r²SCAN run on MoBr₂Cl (C2/c, no. 15) finished: ρ = 4.73 g cm⁻³, E_compound − E_competing phases = 112 meV atom⁻¹, atomization energy per atom = 3.22 eV atom⁻¹
r²SCAN run on ReNi₂ (P6₃/mmc, no. 194) finished: ρ = 14.54 g cm⁻³, E_compound − E_competing phases = 85 meV atom⁻¹, atomization energy per atom = 5.58 eV atom⁻¹, electronic DOS g(EF) = 0.81 per eV per atom
r2SCAN+rVV10 run on CsMnTiSe₃ (Cmcm, no. 63) finished: ρ = 4.94 g cm⁻³, E_compound − E_competing phases = 60 meV atom⁻¹, atomization energy per atom = 4.16 eV atom⁻¹, electronic DOS g(EF) = 0.32 per eV per atom
r²SCAN run on RbCuHf2Te5 (P21/m) finished: ρ = 6.28 g cm⁻³, E_compound − E_competing phases = 11 meV atom⁻¹, atomization energy per atom = 4.13 eV atom⁻¹
r2SCAN+U run on KPtCrF6 (F-43m) finished: ρ = 4.80 g cm⁻³, E_compound − E_competing phases = 223 meV atom⁻¹
r²SCAN run on CuNb(BO₃)₂ (R3̄, no. 148) finished: ρ = 4.64 g cm⁻³, E_compound − E_competing phases = 133 meV atom⁻¹, atomization energy per atom = 6.25 eV atom⁻¹
rev-vdW-DF2 run on NbSeI (F4̄3m, no. 216) finished: ρ = 6.30 g cm⁻³, E_compound − E_competing phases = 8 meV atom⁻¹
GGA-PBEsol run on Pd₂PbSn₃ (R3m, no. 160) finished: ρ = 9.34 g cm⁻³, electronic DOS g(EF) = 0.39 per eV per atom